(CNCl)₃(CCl₄) (Pm); r²SCAN+D4; magnetization M: 0.00 μ_B/atom